Calculated properties

| formula | symmetry | system | method | longest In–X distance (X = first-shell neighbor) [Å] | relative volume change [%] |
|---|---|---|---|---|---|
| ordered In₀.₈₇₅Al₀.₁₂₅P₀.₂₅As₀.₇₅ | Pm | at 2 GPa | DFT (PBE) | 2.657 | -3.565 |